DFT results

crystal & space group & theory & remark & result \\
\hline
Mg3Si2 & P43212 & DFT (r2SCAN) & elastically unstable & elastic modulus c11 60.0 GPa; elastic modulus c12 66.1 GPa; elastic modulus c13 52.5 GPa; elastic modulus c33 91.6 GPa; elastic modulus c44 33.3 GPa; elastic modulus c66 12.6 GPa \\
C12H10Br2N2Zn & P-1 & r2SCAN+rVV10 & - & elastic modulus c24 0.7 GPa; elastic modulus c25 -1.0 GPa; elastic modulus c26 0.0 GPa; elastic modulus c34 1.0 GPa; elastic modulus c35 -1.6 GPa; elastic modulus c36 -1.5 GPa \\
AlAg5 & C2/m & DFT (r2SCAN) & - & elastic modulus c46 -17.5 GPa \\
Hg2As3Br & C2/c & r2SCAN+rVV10 & - & elastic modulus c46 -9.5 GPa \\